Calculated properties

ordered AlP0.2Sb0.8 (11-20) surface (#160), 6.4 Å thick film by N12 (remark: doubtful: it includes the strain energy of another functional's geometry) → specific surface energy 0.57 J/m^2